Simulation summary

| compound | symmetry | method | remark | formation energy [eV per atom] |
|---|---|---|---|---|
| CdInRh | Imma | DFT-r2SCAN | - | -0.36 |
| Ga5AlAs6 | P31m | AM05 | doubtful: it includes the strain energy of another functional's geometry | -0.35 |
| In4N3Sb | R3m | DFT-PBEsol | - | 0.12 |
| NbPt8V | Cmmm | DFT-r2SCAN | - | -0.37 |